DFT results

When Ga3Al2P5 (#44) is calculated with PBE+D3+SOC (remark: doubtful), the m_e* is 0.35 m_0.
We ran PBEsol on Ga2Al2B3As7 (#119) and found that its m_e* is 0.30 m_0.
When SnF2Br2 (#65) (+2.4% biaxial strain in the (010) plane, other dimensions held) is calculated with rVV10, the m_e* is 0.34 m_0.
When β-quartz germanium(IV) oxide is calculated with r²SCAN, the m_e* is 0.39 m_0.
When B3N2P (#8) (-1.2% uniaxial strain along [010]) is calculated with GFN1-xTB (tight binding) (remark: doubtful), the m_e* is 2.45 m_0.
When delafossite AgTaN2 (-1% biaxial strain in the (0001) plane) is calculated with PBE, the m_e* is 0.33 m_0.
We ran PBE on MgI2O6 (P21) (+2.25% shear strain between [010] and [001]) (remark: doubtful: the k-points may have missed a band edge, or a crossing of bands) and found that its m_e* is 2.48 m_0.
When α-GaPO4 (P3121) (-1.5% uniaxial strain along [11-20]) is calculated with PBE, the m_e* is 0.52 m_0.
When GeTiO4 (#149) (-0.5% biaxial strain in the (0001) plane) is calculated with AM05, the m_e* is 1.67 m_0.
We ran r²SCAN on cotunnite (PbCl2) (Pnma) (+2.25% biaxial strain in the (010) plane, other dimensions held) (remark: doubtful) and found that its m_e* is 1.16 m_0.
We ran WC on wurtzite aluminum monophosphide (-1.2% biaxial strain in the (11-20) plane) and found that its m_e* is 0.32 m_0.
We ran PBEsol on CaPbZr2O6 (#121) (remark: doubtful) and found that its m_e* is 0.50 m_0.